Simulation summary

Task: estimate the RPBE//rev-vdW-DF2 result for (CH3)2NNH2 adsorbed on Ir(111) precovered with 3.1 acac per nm² (1.61 nm² cell, acac: acetylacetonate) (remark: the same calculation in rev-vdW-DF2 missed its lab check on clean surfaces; the layer has a lower arrangement that the search missed; the search may have missed a lower arrangement of the layer; the clean surface's cell may differ in width; it binds differently on the clean surface).
Answer: coverage-induced change in adsorption energy from the clean surface (positive if weaker) 0.69 eV

Q: What does r2SCAN+rVV10//rev-vdW-DF2 give for CH3CH2OH adsorbed on Rh(111) precovered with 1.9 (EtCp) per nm² (1.57 nm² cell) (remark: the same calculation in rev-vdW-DF2 missed its lab check on clean surfaces; the slab's lower magnetic state isn't used; the clean surface's cell may differ in width; it binds differently on the clean surface)?
A: The coverage-induced change in adsorption energy from the clean surface (positive if weaker) is 0.32 eV.

Q: What does r2SCAN+rVV10//rev-vdW-DF2 give for CHOH on C6H6/Mo(321) at a precoverage of 1.2 C6H6/nm² (1.67 nm² cell) (remark: the same calculation in rev-vdW-DF2 missed its lab check on clean surfaces; the clean surface's cell may differ in width)?
A: The coverage-induced change in adsorption energy from the clean surface (positive if weaker) is 0.01 eV.

Task: estimate the RPBE//rev-vdW-DF2 result for atomic Cl adsorbed on Ni/Si-terminated NiSi(111) precovered with 1.9 Me-amd per nm² (1.54 nm² cell, Me-amd: N,N'-dimethylacetamidinate) (remark: the same calculation in rev-vdW-DF2 missed its lab check on clean surfaces; the layer rearranges into a higher form than its reference, and a lower one may exist; the search may have missed a lower arrangement of the layer; the clean surface's cell may differ in width).
Answer: coverage-induced change in adsorption energy from the clean surface (positive if weaker) -0.36 eV